First-principles data

When an O atom (bonded to C and Si; accepting an H bond from O) of intact adsorbed (3-aminopropyl)triethoxysilane on hydroxylated monoclinic HfO2 (-111) facet with 2.3 terminal OH and 2.3 μ-OH groups per nm² (adsorbate coverage of 0.76 per nm²) is calculated with PBEsol ΔSCF on r2SCAN+rVV10 geometries (remark: its lab check passed, but had no case like this; partly dissociated, with a bond stretched by over 18%; a bond of the surface opens), the O 1s core ionization energy (relative to the vacuum level of the surface with no adsorbate, calibrated using one experimental peak) is 536.98 eV and the binding energy offset of the oxygen 1s photoemission peak from the substrate's own peak is 1.63 eV.

When an isolated Nb atom on suspended single-layer h-BN containing a hexavacancy whose 6 edge atoms are each passivated by one H (at its energetically most favourable site) is calculated with r2SCAN+rVV10, the nearest-neighbour Nb–N distance is 2.31 Å.

When a substitutional Zn dopant complexed with a substitutional Sb dopant in Si (charge 0, spin 1/2, about Cs symmetry, nucleus: Si with 4 Si at 2.35 to 2.36 Å, 3.79 Å from the atom with the most spin, mean of 2 alike, the lower in isotropic coupling's size of 2 such) is calculated with PBEsol on HSE06 geometries (remark: probably depends on the cell's size; the isotropic part lacks core polarization), the ²⁹Si isotropic hyperfine coupling constant is -3.99 MHz and the silicon-29 dipolar hyperfine coupling constant (A∥ − A_iso)/2 is -1.99 MHz.

When Ti at an interstitial site in ferroelectric LiNbO3 (atoms exchanged with reservoirs of the pure elements) is calculated with HSE06 (remark: a lower state may be missing; a hybrid suits this metal reservoir poorly; not checked against measurements), the E_form at the VBM (q = +2) is -9.12 eV.

When hexagonal WC (P-6m2) (r2SCAN structure) is calculated with r²SCAN, the areal ballistic conductance for transport normal to the (0001) plane is 0.224 ×10¹⁵ S/m², the areal ballistic conductance for transport normal to the (10-10) plane is 0.269 ×10¹⁵ S/m², the areal ballistic conductance for transport normal to the (11-20) plane is 0.269 ×10¹⁵ S/m² and the areal ballistic conductance for transport normal to the (10-11) plane is 0.271 ×10¹⁵ S/m².

We ran harmonic transition-state theory on RPBE//rev-vdW-DF2 on the reaction CH3NHCH* → CH3NHC* + H* on Ru(10-11) and found that its log10(k1/s⁻¹), forward step, T = 200 °C is 10.8, its log10(k1/s⁻¹), forward step, T = 300 °C is 11.3, its log10(k1/s⁻¹), forward step, T = 400 °C is 11.7 and its log10 kb (s⁻¹ per site, unit coverages) at 300 °C is 4.6.

We ran DD-PBE0 on HSE06 geometries on an O vacancy complexed with a N dopant on an O site in HfO4Zr (Pc, no. 7) (polar orthorhombic phase, Hf and Zr in alternate (001) planes, charge 0, spin 1/2, on the O site with 1 Hf and 2 Zr at a mean 2.11 Å and the O site with 2 Hf and 2 Zr at a mean 2.19 Å, about C1 symmetry, nucleus: Zr with 5 O at 2.04 to 2.26 Å and 1 N at 2.07 Å, 3.93 Å from the atom with the most spin) and found that its ⁹¹Zr nuclear quadrupole coupling constant (NQCC) is -42.7 MHz and its local spin population from Voronoi analysis is 0.137 electrons.

When the aqueous equilibrium [Al(H2O)6]³⁺ + C2H3O2⁻ ⇌ [Al(C2H3O2)(H2O)5]²⁺ + H2O (ligand, in any protonation state: acetate) is calculated with ωB97M-V/C-PCM//B3LYP-D4 with no outer waters (remark: the same calculation in ωB97M-V/SMD missed its lab check), the log10 of the complex formation constant at 25 °C is 22.3.

We ran transition-state theory on RPBE with r2SCAN+rVV10's prefactor on a single Al adatom at an A step (with a square microfacet) of Cu(111) (remark: the same calculation in r2SCAN+rVV10 missed its lab check on barriers) and found that its rate constant k(25 °C) per path for hops along the step's lower edge is 2.8e+07 s⁻¹, its rate constant k(100 °C) per path for hops along the step's lower edge is 3.2e+08 s⁻¹, its rate constant k(250 °C) per path for hops along the step's lower edge is 5.2e+09 s⁻¹ and its rate constant k(400 °C) per path for hops along the step's lower edge is 2.5e+10 s⁻¹.

When wurtzite AlN with 16.7% B on the cation sublattice, the B atoms filling neighboring basal planes in turn (no applied stress or strain, modeled with an Al40B8N48 cell) is calculated with LDA (remark: the same calculation in r2SCAN+rVV10 missed its lab check), the square of the thickness-mode electromechanical coupling factor kt is 8.2 %.

When the gas-phase ligand exchange Zn(CH3)2 + Si2H6 → ZnH(CH3) + CH3SiH2SiH3 is calculated with PBE0-D3(BJ)//ωB97X-D3(BJ) (remark: not checked against measurements), the reaction enthalpy ΔHr (298 K) is -12.6 kJ/mol.

When a Ga dangling bond (backed by three N) with added Cl near the interface of Al2SiO5 on GaN(0001) (0.8 Å into the GaN from its (0001) gallium-face interface with Al2SiO5 (interface 1)) is calculated with TASK (remark: one site in one model; one charge is only metastable; a lower structure may be missing; the passivant also bonds to other atoms; includes a wider rearrangement of the stack; the same calculation in HSE06 missed its lab check), the (+2/0) charge transition level above the VBM of GaN is -0.06 eV and the (+1/0) charge transition level above the VBM of GaN is -0.43 eV.

We ran r2SCAN + dilute-defect thermodynamics on Al on Cu's site in CuAl (C2/m) (site of multiplicity 2 and symmetry 2/m, cell with β = 125°) (remark: not checked against measurements) and found that its E_f^eff (300 °C, stoichiometric) is 0.47 eV, its Arrhenius formation energy at 300 °C in Al-rich material (0.2 at.% excess Al) is -0.05 eV and its Arrhenius formation energy at 300 °C in Cu-rich material (0.2 at.% excess Cu) is 0.91 eV.

We ran scalar-relativistic PBE0 on a neutral Ba atom interacting with a neutral Ta atom in vacuum (head-on approach along the lowest potential curve found, at the stated c.m. energy) (remark: not checked against measurements; lacks spin-orbit coupling, which matters here) and found that its distance of closest approach r0 at E = 1 eV is 2.151 Å, its distance of closest approach r0 at E = 3 eV is 2.016 Å, its distance of closest approach r0 at E = 10 eV is 1.804 Å, its distance of closest approach r0 at E = 30 eV is 1.562 Å and its distance of closest approach r0 at E = 100 eV is 1.272 Å.

We ran harmonic transition-state theory on rev-vdW-DF2 on the decomposition of adsorbed cyclo[CH2CHCHCHCHCHCHCH] to adsorbed cyclo[CCH2CHCHCHCHCHCH] and adsorbed H on Si-terminated PtSi(011) (cell axes b < a < c) (remark: this method missed its lab check on barriers) and found that its log10(k1/s⁻¹), forward step, T = 200 °C is 3.6, its log10(k1/s⁻¹), forward step, T = 300 °C is 5.4, its log10(k1/s⁻¹), forward step, T = 400 °C is 6.7 and its log10 kb (s⁻¹ per site, unit coverages) at 300 °C is 1.5.

We ran RPBE-D3//r2SCAN+rVV10 on hexafluoroacetylacetone (enol) adsorbed on α-cristobalite SiO2(101) with 4.9 Si-CH3 per nm² (molecularly adsorbed at 0.61 per nm²) (remark: not checked against measurements) and found that its E_ads (negative for stable adsorption) is -0.38 eV.

We ran HSE06 on r2SCAN geometries on an O atom (neighbours Zn at 1.88 Å (which has 4 O), In at 2.12 Å (6 O), In at 2.17 Å (6 O), In at 2.60 Å (5 O); 2.65 Å from the defect) at interstitial H (charge -1; as H on metal; nearest metals In at 1.9 Å, In at 1.9 Å, Zn at 3.5 Å, Zn at 3.5 Å and In at 3.6 Å) in a-In–Ga–Zn–O with cation ratio In:Ga:Zn = 4:2:3 (remark: such values missed their lab check; a learned potential made the glass; usually not the lowest form at this charge; includes a lasting rearrangement of the glass) and found that its NQCC C_Q for ¹⁷O is -2.14 MHz and its EFG asymmetry parameter η is 0.40.

We ran ωB97X-D3(BJ) on the gas-phase abstraction Rh(C2H4)2(acac) + H → Rh(CH3C(O)CHC(CH2)O)(C2H4)2 + H2 (acac: acetylacetonate) and found that its first reactant's reacting C–H bond length is 1.10 Å, its C-H Mayer BO (reacting bond, reactant 1) is 0.96, its Hirshfeld charge of Rh in the first reactant is 0.36 e and its C Hirshfeld charge (reaction site, first reactant) is -0.12 e.

We ran r2SCAN+rVV10//rev-vdW-DF2 on Ru(tmm)(CO)3 adsorbed on Al-terminated RuAl(100) precovered with 14.9 Al per nm² (1.61 nm² cell, tmm: trimethylenemethane) (remark: the same calculation in rev-vdW-DF2 missed its lab check on clean surfaces; the surface itself rearranges; an adsorbed state may be short-lived; the layer is metastable) and found that its adsorption energy (negative values indicate binding) is -2.02 eV.

When HfO2 (polar orthorhombic, Pca2_1) co-doped with Gd on 6.25% and Si on 3.12% of cation sites, with charge-compensating vacancies on 1.56% of the O sublattice (zero stress, single Hf29Gd2SiO63 SQS cell, homogeneous polarization switching with polar and spacer layers interchanged) is calculated with r2SCAN+rVV10 (remark: this method missed its lab check; includes an atom's hop to another site; another path to the same state is lower; real films switch at far lower fields), the forward intrinsic coercive field (maximum-slope estimate from the switching path) is 14.4 MV/cm and the homogeneous-switching coercive field from the path's steepest slope, backward is 12.2 MV/cm.

When PdSiZr (Pnma, no. 62) (r2SCAN-optimized geometry with lattice parameters b < a < c) is calculated with r2SCAN with spin–orbit coupling + Boltzmann transport with a constant relaxation time (remark: the same calculation in r2SCAN missed its lab check on Hall coefficients for a constant mean free path; its Fermi surface is small, so slight doping could change this greatly), the ordinary Hall coefficient R0 at 295 K in a weak field parallel to a (negative for electron-like carriers) is -202 ×10⁻¹⁰ m³/C, the ordinary Hall coefficient R0 at 295 K in a weak field parallel to b (negative for electron-like carriers) is 72.0 ×10⁻¹⁰ m³/C, the ordinary part of the weak-field Hall coefficient at 295 K for H//c (RH < 0 if electron-like) is 24.8 ×10⁻¹⁰ m³/C and the ordinary Hall coefficient R0 in the weak-field limit at 295 K, averaged over directions (negative for electron-like carriers) is -35.2 ×10⁻¹⁰ m³/C.

We ran r2SCAN ΔSCF on an In atom (neighbours O at 2.05, 2.06, 2.08, 2.15 and 2.24 Å; nearest metal Ga at 2.78 Å) in amorphous InGaZnO4 of low density (4.75 g/cm³) (defect-free, quenched sample 5) (remark: not checked against measurements; a learned potential made the glass) and found that its indium 3d core-level binding energy minus its mean value in the film without defects is 0.15 eV.

We ran r²SCAN on a free-standing (110) slab, 1.12 nm thick, of W (Im-3m, no. 229) (5 ML, T = 300 K, I ∥ [1-1-1], atomic-sphere projection) and found that its G_layer/G_total (ballistic, layer 1 from the top) is 28.7 %, its G_layer/G_total (ballistic, layer 2 from the top) is 13.9 % and its G_layer/G_total (ballistic, layer 3 from the top) is 14.7 %.

We ran HSE06 ΔSCF on r2SCAN+rVV10 geometries on a Cl atom (bonded to 3 In of the surface) of the adsorbed product of the step MoO2Cl2 → MoO2Cl* + Cl* on bare bixbyite In2O3(111) (coverage 0.56 per nm²) (remark: its lab check passed, but had no case like this; the product may have lower forms) and found that its Cl 2p3/2 core ionization energy (relative to the vacuum level of the surface with no adsorbate, calibrated using one experimental peak) is 204.55 eV.

When an O atom (bonded to H and C, and to Mo of the surface) of intact adsorbed EtCOOH on clean Mo(110) surface (adsorbate coverage of 0.89 per nm²) is calculated with r2SCAN on r2SCAN+rVV10 geometries, the ground-state partial charge on O from Bader analysis is -1.23 e, the atoms-in-molecules (AIM) charge on O with the core vacancy present and its charge counted is -0.83 e and the Bader electron gain ΔN of the adsorbate in response to core ionization (overestimates the transferred charge) is 0.56.

When one Cr atom on free-standing monolayer 1H-TaS2 with O in place of one S of the upper face (where it lands from above) is calculated with rev-vdW-DF2 (remark: the same calculation in r2SCAN+rVV10 missed its lab check), the z coordinate relative to the sheet's mid-plane is 2.00 Å.

We ran LDA on TiO2 in the rutile structure with Hf occupying 1 of the Ti sites in 8 formula units (C2/m film in (001) orientation, epitaxial strain η = 0%, ideal rutile axes labeled so that a ≤ b) (remark: not checked against measurements) and found that its cell parameter a is 4.587 Å, its b-axis lattice constant is 4.587 Å, its cell parameter along the c axis is 2.955 Å, its cell volume per formula unit is 31.09 Å3 and its maximum absolute deviation of the lattice angles α, β, γ from 90° is 0.4 °.

We ran r²SCAN on extra O atom at an interstitial site near the amorphous HfO2/amorphous InGaZn4O7 interface (2.8 Å into the amorphous InGaZn4O7 from interface 1, bonded to 1 In + 1 O + 1 Zn at charge +1, bonded to 1 Ga + 3 Zn at charge -2, Fermi level at the VBM of amorphous InGaZn4O7, against O2 molecules) (remark: one site in one model; not checked against measurements) and found that its ΔEf, charge state +1 is 0.69 eV and its ΔEf, charge state 0 is 0.83 eV.

When the AlCl3 + ScI3 → AlCl3I + ScI2 reaction with all species adsorbed on Al/Sc-terminated Al3Sc(111) is calculated with rev-vdW-DF2 (remark: this method missed its lab check; only an estimate, as no saddle converged; further bonds break past the saddle; the top lies below the separated reactants or products), the Ea relative to separately adsorbed reactants is 0.90 eV.

We ran r2SCAN+rVV10 on a 3-atom Pt cluster on bare wurtzite ZnO(10-10) (remark: this method missed its lab check; reactions weren't searched for, so a lower one may exist) and found that its ΔE (surface-bond-breaking vs lowest-energy intact configuration) is -0.20 eV.

We ran r2SCAN-D4//ωB97X-D3(BJ) on dissociative electron attachment to gas-phase CF3Cl yielding F⁻ and CF2Cl (remark: not checked against measurements) and found that its reaction threshold energy from thermochemistry at 0 K is 1.80 eV.

When H at an interstitial site complexed with a Ti dopant on a Si site in β-N4Si3 (P63/m, no. 176) (charge 0, spin 1/2, about Cs symmetry, nucleus: N with 2 Si at 1.67 Å and 1 Ti at 1.91 Å, 1.91 Å from the atom with the most spin) is calculated with r2SCAN on HSE06 geometries (remark: in a test radical the isotropic part was over 25% off the all-electron value), the isotropic part of the nitrogen-14 hyperfine tensor is -3.26 MHz and the dipolar hyperfine coupling T of ¹⁴N (A∥ = A_iso + 2T) is 1.07 MHz.